Computed values

Task: estimate the DFT-r2SCAN result for NaBaP3O9·3H2O [P-1].
Answer: m* of holes at 6° from the normal to (100) 17 m0 and hole effective mass at 9° from [011] 37 m0

Q: What does DFT-r2SCAN give for TlPr(SeO4)2 [R-3]?
A: The m_h (∥ ab) is 5.0 m0 and the hole effective mass along [001] is 16 m0.

Q: What does DFT-r2SCAN give for Sr5AgO6 [C2/m]?
A: The effective mass of holes in the [10−1] direction is 0.64 m0, the effective mass of holes in the [101] direction is 39 m0 and the hole effective mass along the b axis is 48 m0.

Q: What does r2SCAN+U give for Na2CuNiF6 [P2_1/c]?
A: The m_h* (⊥ ab plane) is 14 m0, the hole effective mass along the b axis is 21 m0 and the hole effective mass along a is 30 m0.

Task: estimate the DFT-r2SCAN result for Rb2W2O7 [Pbam].
Answer: hole effective mass along [001] 1.1 m0

Task: estimate the r2SCAN+rVV10 result for Y6FeBr10 [P-1].
Answer: effective hole mass along a direction 20 degrees from the crystallographic b axis 3.8 m0, hole effective mass at 24° from [1−1−1] 5.6 m0 and m* of holes at 19° from the normal to (100) 16 m0

Q: What does r2SCAN+rVV10 give for C6H8Mn3O10P2 [P2_1/c]?
A: The hole effective mass along the b axis is 2.6 m0, the hole effective mass at 2° from the c axis is 2.9 m0 and the m* of holes at 2° from the normal to (100) is 19 m0.

Task: estimate the DFT-r2SCAN result for Fe2VS4 [Cm].
Answer: hole effective mass at 4° from the c axis 1.7 m0, m* of holes at 4° from the normal to (100) 1.9 m0 and hole effective mass along the b axis 2.7 m0

Task: estimate the DFT-r2SCAN result for K2CaV2O7 [P-1].
Answer: hole effective mass at 4° from the a axis 3.5 m0 and effective hole mass along a direction 21 degrees from the crystallographic b axis 25 m0

Task: estimate the r2SCAN+U result for La2NiIrO6 [P2_1/c].
Answer: hole effective mass along the b axis 2.6 m0, hole effective mass at 3° from the a axis 4.0 m0 and m_h at 3° to the (001) plane normal 12 m0

Task: estimate the r2SCAN+rVV10 result for C13H19NO2 [Cc].
Answer: hole effective mass along [001] 12 m0

Q: What does r2SCAN+rVV10 give for AcMgGeBr [R-3m]?
A: The m_h (∥ ab) is 1.7 m0 and the hole effective mass along [001] is 20 m0.

Q: What does r2SCAN+rVV10 give for Cs3Pm2AcTe6 [C2/m]?
A: The hole effective mass along a is 0.50 m0, the hole effective mass along the b axis is 0.50 m0 and the m_h* (⊥ ab plane) is 2.6 m0.

Task: estimate the r2SCAN+rVV10 result for NaLiBrCl [P6_3mc].
Answer: m_h (∥ ab) 3.1 m0 and hole effective mass along [001] 5.4 m0

Q: What does DFT-r2SCAN give for Rb2CuAuF6 [I4/mmm]?
A: The m_h (∥ ab) is 0.93 m0 and the hole effective mass along [001] is 1.9 m0.

Task: estimate the r2SCAN+rVV10 result for RbIn3S5 [P2/m].
Answer: hole effective mass along the b axis 1.0 m0, hole effective mass at 14° from the a axis 4.4 m0 and m_h at 14° to the (001) plane normal 35 m0